Simulation summary

tetragonal Fe₂Pt₃Ni (No. 123); HSE; average DOS within approximately ±0.4 eV of the Fermi level: 0.430 states/eV per atom; degree of spin polarisation around E_F: -50.51 %; maximum local spin moment: 3.492 μB